First-principles data

* Mo(110) (clean surface), surface Mo atom (bonded to 10 Mo, and to Cl of the adsorbate; level with the adsorbate-free surface's top heavy atom; one of 4 alike) beside reacted SiCl2 (split into Si (on Mo) and 2 × Cl (on Mo)), 0.89 nm⁻² coverage: r²SCAN+rVV10 (remark: other products may be lower) shortest Mo–Mo bond length 2.65 Å, longest Mo–Mo bond 3.17 Å, surface–adsorbate Mo–Cl bond length 2.49 Å